First-principles data

Crystal, Space group, Functional, Result
"Si: the Si(001) surface with 3 O and 3 H added, structure 06ed01", -, PBEsol, energy difference ΔE with respect to the starting configuration -0.51 eV
cation-first Si/GaAs heterostructure with GaAs at −1% strain, -, DFT-PBEsol, magnitude of the barrier strain 3.12 %
HO–Si(O)(O)–NH–Si–CH3 dimers at +0.5% strain, -, DFT-PBE, destabilization energy from strain and crowding 0.60 eV per dimer; electron removal energy 3.89 eV
Pt6PaB2, "R-3m, no. 166", DFT (r2SCAN), calculated density 17.06 g/cm^3; energy relative to competing phases -2 meV atom⁻¹; cohesion energy 6.47 eV atom⁻¹; DOS at E_F 0.30 per eV per atom